Simulation summary

alpha-GeTe in R3m, Re substituting for Ge, 1 in 27 | GGA-PBEsol | net spin moment of the cell: 0.997 μB | largest spin moment on one atom: 0.412 μB
Li$_{4}$Sr$_{3}$Si$_{2}$N$_{6}$ in C2/m, #12, neutral Si vacancy, 45-atom supercell | HLE16 | net spin moment of the cell: 4 μB | largest spin moment on one atom: 0.839 μB
M'-LuTaO4 in P2/c, Pd substituting for Lu, 1 in 4 | AM05 | net spin moment of the cell: 1 μB | largest spin moment on one atom: 0.553 μB
ordered In$_{0.5}$Ga$_{0.5}$As$_{0.25}$Sb$_{0.75}$ in Pm, #6, neutral As self-interstitial, 32-atom supercell | r2SCAN meta-GGA | net spin moment of the cell: 1 μB | largest spin moment on one atom: 0.178 μB
LiNbO3-type zinc metatitanate in R3c, #161, Ta at the Ti position, 1 out of 14 | BEEF-vdW | net spin moment of the cell: 0.999 μB | largest spin moment on one atom: 0.139 μB
Mg$_{2}$CrCo$_{3}$S$_{8}$ in R-3m, #166, neutral Cr-on-Co antisite defect, 28-atom supercell | DFT-LDA (remark: not the ground state) | net spin moment of the cell: 9 μB | largest spin moment on one atom: 3.134 μB
scandium aluminate perovskite, Ni at the Al position, 1 out of 8 | WC | net spin moment of the cell: 1 μB | largest spin moment on one atom: 0.737 μB
delafossite LaCuO$_{2}$, Gd at the La position, 1 out of 13 | DD-r2SCANH | net spin moment of the cell: 7 μB | largest spin moment on one atom: 6.904 μB